HSE06 run on La₆AlTe₂ (P6̄2m, no. 189), (101̄0) slab, 14.9-Å-thick slab finished: vacuum work function = 2.96 eV
LDA run on YIrSi (Pnma), (010) surface, 6.3 Å film finished: vacuum work function = 3.89 eV
r²SCAN run on FeNiZn₂ (P4/mmm, no. 123), (110) slab, 5.5-Å-thick slab finished: vacuum work function = 4.46 eV
HISS+SOC run on MoVTe₄ (Cm, no. 8), 2D form, 1-layer slab finished: vacuum work function = 5.11 eV
r²SCAN+SOC run on RhPt (P4/nmm, no. 129), (110) slab, 7.7-Å-thick slab finished: vacuum work function = 5.37 eV
r²SCAN run on WRh₈, (110) thin film, approx. thickness: 11 Å, orientation: {100} (parent cubic basis), substitution: Pt for outermost Rh finished: vacuum work function = 5.26 eV
r²SCAN run on SnCoGe (F4̄3m, no. 216), (110) slab, 10.4-Å-thick slab finished: vacuum work function = 4.61 eV
GGA-PBEsol run on Ru₂IrCo₄ (R3m, no. 160), (112̄0) slab, 6.5-Å-thick slab finished: vacuum work function = 4.63 eV
GGA-PBEsol run on MgLaIrGe₂, (100) thin film, approximately 12 Å thick, with Y on the outermost La sites finished: vacuum work function = 3.94 eV
optB88-vdW run on Ca₂MgIn₆, (101̄0) thin film, thickness ≈ 11 Å, indices referred to the ordered cell finished: vacuum work function = 3.65 eV
r²SCAN run on SnZnSSe, Ga-on-Zn substitution in a sheet, 1/9 substitution (remark: doubtful) finished: vacuum work function = 3.93 eV
r²SCAN run on Y₃RhNi (P2₁/m, no. 11), (010) slab, 3.9-Å-thick slab finished: vacuum work function = 2.80 eV
optB86b-vdW run on Pd2AsTe (P-6m2), (11-20) surface, 7.9 Å film finished: vacuum work function = 4.94 eV
HSE06 run on Pt4Cu3 (I4/mmm), (100) surface, 4.1 Å film finished: vacuum work function = 4.94 eV
HSE03 run on La₆In₂N, (111) thin film, thickness ≈ 12 Å, indices referred to the ordered cell (remark: doubtful: this k-mesh is coarse for a metal) finished: vacuum work function = 3.09 eV
GGA-PBEsol run on Sr₃Ga₄ (Immm, no. 71), (100) slab, 10.7-Å-thick slab finished: vacuum work function = 3.07 eV
r²SCAN run on HfPd₂Ag (P4/mmm, no. 123), (110) slab, 9.6-Å-thick slab finished: vacuum work function = 4.39 eV
SOGGA run on ScHf2N3 (P-3m1), (10-10) surface, 13.7 Å film finished: vacuum work function = 4.06 eV
r²SCAN run on MnFe₂CoNi₂ (P4mm, no. 99), (110) slab, 6.9-Å-thick slab finished: vacuum work function = 4.51 eV
r²SCAN run on aluminum oxide chloride, neutral Al vacancy in a sheet, 24-atom supercell (remark: doubtful) finished: vacuum work function = 8.07 eV
HSE06 run on Mg2PtSn (P4/mmm), (110) surface, 6.6 Å film (remark: doubtful) finished: vacuum work function = 4.20 eV
HSE06 run on ScPt₂Zn₂Ga₂ (R3̄m, no. 166), (0001) slab, 13.8-Å-thick slab finished: vacuum work function = 3.79 eV
r²SCAN run on MgAg8In2 (C2/m), (100) surface, 13.9 Å film finished: vacuum work function = 4.18 eV
TASK run on hcp nickel, (101̄1) slab, 3.7-Å-thick slab finished: vacuum work function = 4.54 eV [measured: Ni (Fm-3m): work function = 5.35 eV]